Computed values

At the r2SCAN+rVV10 level, Rb2Tl2Se3 (C2/m) shows a splitting of the top two valence bands of 0.89 eV.

At the r2SCAN+rVV10 level, CaSr3Br6Cl2 (C2/m) shows a splitting of the top two valence bands of 0.06 eV.

According to DFT-r2SCAN, Ag3AuTe2 (I4132) has a splitting of the top two valence bands of 0.00 eV.

At the r2SCAN+rVV10 level, NbAg2CsCl8 (P-1) shows a splitting of the top two valence bands of 0.76 eV.

According to r2SCAN+rVV10, C14H18F4I2N2S2 (P-1) has a splitting of the top two valence bands of 0.05 eV.

According to DFT-r2SCAN, RhSbP (P2_1/c) has a splitting of the top two valence bands of 0.00 eV.

At the r2SCAN+rVV10 level, CaI2·6H2O (P321) shows a splitting of the top two valence bands of 0.00 eV.

According to r2SCAN+rVV10, C12H8Ag2N8O6 (C2/c) has a splitting of the top two valence bands of 0.00 eV.